Computed values

r²SCAN+rVV10 gives Bi₄Pb₇Te₁₃ (P1̄, triclinic) (temperature: 300) a lattice thermal conductivity along the most conductive direction at room temperature (BTE, r2SCAN) of 0.73 W/m·K, a mean κ_lat at room temperature with no phonon–isotope scattering (r2SCAN phonon BTE) of 0.65 W/m·K, a Γ_4ph/Γ_total of heat-carrying phonons at room temperature (r2SCAN, BTE) of 9.0 %, a κ-weighted median phonon MFP (r2SCAN, BTE, 300 K) of 20.9 nm, a r2SCAN phonon thermal conductivity in the a direction at room temperature from Boltzmann transport theory of 0.68 W/m·K and a b-axis lattice thermal conductivity at room temperature from the Boltzmann transport equation with r2SCAN of 0.62 W/m·K.